Q: What does DFT-PBEsol give for Al3As5BGa in R3m, no. 160 (remark: doubtful: it includes the strain energy of another functional's geometry)?
A: The E_mix (ref. Ga4BAs5 and Al4BAs5, both R3m) is 5.422 meV atom⁻¹.

Q: What does PET-OMat-S (machine-learned potential) give for AlGa3BAs5 in R3m (remark: doubtful: the cell and its end members may not have kept one structure)?
A: The E_mix (ref. Ga4BAs5 and Al4BAs5, both R3m) is 3.561 meV atom⁻¹.